triclinic Ga4SeSTe4 (space group P1); HSE06 hybrid DFT (remark: doubtful: it includes the strain energy of another functional's geometry); energy relative to the composition-weighted average of Ga$_2$SeTe$_2$ and Ga$_2$STe$_2$ in their Cc forms 0.509 meV/atom